Computed values

[r2SCAN+rVV10//rev-vdW-DF2] AlH3(N(CH3)3) adsorbed on Ir(111) precovered with 11.6 Al per nm², A = 1.03 nm² (remark: the same calculation in rev-vdW-DF2 missed its lab check on clean surfaces; the surface itself rearranges; an adsorbed state may be short-lived; it may split as it lands; the search may have missed a lower arrangement of the layer): shift in adsorption energy vs. the clean surface (positive if weaker) = 3.62 eV
[harmonic transition-state theory on optB88-vdW//rev-vdW-DF2] the reaction MoO2(acac)2* + O* → MoO2(acac)* + CH3C(O)2CHC(CH3)O* on Mo(321), acac: acetylacetonate (remark: the same calculation in rev-vdW-DF2 missed its lab check on barriers; the barrier may be far too high, as the path may not begin at the reactant's lowest pose; only an estimate, as no saddle converged): common logarithm of the rate constant of the forward reaction in s⁻¹ per site, at 200 °C and unit coverages = -9.8, common logarithm of the rate constant of the forward reaction in s⁻¹ per site, at 300 °C and unit coverages = -6.0, common logarithm of the rate constant of the forward reaction in s⁻¹ per site, at 400 °C and unit coverages = -3.2, log10 k_b (s⁻¹ per site, unit coverages) at 300 °C = -12.4
[B2GP-PLYP-D3(BJ)//ωB97X-D3(BJ)] electron-induced heterolytic cleavage of gas-phase Rh(NO) into the Rh cation and the NO anion (remark: not checked against measurements; an atom's spin-orbit lowering may be too small): E_th (thermochemical, 0 K) = 10.63 eV
[transition-state theory on optB88-vdW//r2SCAN+rVV10] clean tungsten (110) surface, reaction Mo(NtBu)2(NMe2)2 → Mo(NtBu)2(NMe2)* + NMe2* (Mo(NtBu)2(NMe2)2 = bis(tert-butylimido)bis(dimethylamido)molybdenum) at a full inhibitor layer of ethanol (bound by EtOH → C2H5O* + ½ H2; 6.7 per nm²), less one molecule per cell,, A = 1.48 nm², P = 10 Pa (remark: not checked against measurements; a product has no bond to the surface, and might desorb; its electronic state is in doubt; the reference layer relaxed to a lower form; with estimated vibrations): decadic logarithm of the reverse reaction rate constant, k in s⁻¹, at 250 °C = -1.4
[PBEsol] (101) surface of α-cristobalite SiO₂ with 4.9 Q³ silanols/nm², band of the bend of OH bonded to Si (mixed with the Si-O stretch of OH bonded to Si; the lower in wavenumber of 2 such; 3 modes per cell) at the reacting site before the step O-H* + SiH3(NiPr2) → O-SiH3* + HNiPr2, simulation cell of 1.6 nm² (remark: not checked against measurements): integrated IR absorption intensity per cell, polarised along the surface normal = 180 km/mol
[LDA] TiO₂ in the rutile structure with Hf occupying 1 of the Ti sites in 8 formula units, coherent (110) epilayer on SnO₂, Cm symmetry, axes referred to the ideal rutile cell, a ≤ b, monodomain, constant-strain response at 0 K (remark: the same calculation in r2SCAN+rVV10 missed its lab check; functionals give different space groups; for one orientation of the dopants; the cell is polar, so this may be a frozen ferroelectric's response; undoped rutile TiO2 comes out much too soft): lowest principal static dielectric constant = 65.6, intermediate principal static dielectric constant = 90.1, largest eigenvalue of the static dielectric tensor = 215
[r²SCAN] amorphous In-Ga-Zn-O (In:Ga:Zn = 5:1:6), Zn atom (bonded to 5 O; 3.03 Å from the defect) at an O vacancy holding one H (charge -1; as H on metal; the missing O was bonded to 2 In and 2 Zn; nearest metals Zn at 1.8 Å, In at 2.0 Å, Zn at 2.3 Å, In at 2.7 Å and In at 3.7 Å) (remark: not checked against measurements; a learned potential made the glass; it may ionize in a larger cell; metals trap two of the electrons, and in HSE06 such forms are almost never as stable as charge +1; without the cell's charged background, about 0.2 eV higher per unit of positive charge; with the core hole its sign may differ): initial-state Zn 1s binding energy relative to the average for zinc in the defect-free film = -0.31 eV, initial-state Zn 1s core-level shift (CLS) from the same atom's binding energy in the pristine structure = -0.41 eV
[r2SCAN+rVV10] (0001) surface of β-Si₃N₄ with 6.0 NH₂ nm⁻² and 6.0 NH nm⁻², etch step (*N)2SiF2 + H(g) → (*N)SiF2• + *NH (H• breaking the Si-N back bond, from the N side; once the site has reacted with 1 HF; the site also has a dative bond to *NH2), cell area 1.50 nm² (remark: not checked against measurements; its electronic state is in doubt): energy change from the separated reactants to the product = -0.08 eV